Compound; Symmetry; Functional; Result
ordered GeS0.25Se0.75; R-3m, no. 166; PET-MAD-S 1.6 (machine-learned potential); lowest optical phonon at the zone centre (negative if imaginary) -117.6 cm⁻¹
intermetallic Al3W2V; P4/mmm, no. 123; DFT (LDA); volume 14.4 Å³ per atom